Calculated properties

Cd3S2Se [Cmc21] | GGA-PBEsol | lowest zone-center optical phonon frequency (negative if imaginary) 38.25 cm^-1
YHfN [P-6m2] | HSE | lowest zone-center optical phonon frequency (negative if imaginary) 58.50 cm^-1
In7P2As2Sb3 [R3m], -1.2% uniaxial strain along [0001] | PET-OMat-S (machine-learned potential) | lowest zone-center optical phonon frequency (negative if imaginary) 20.00 cm^-1
AgIn2AsS2 [I-4m2], 1 GPa | SevenNet-0 (machine-learned potential) | lowest zone-center optical phonon frequency (negative if imaginary) 33.20 cm^-1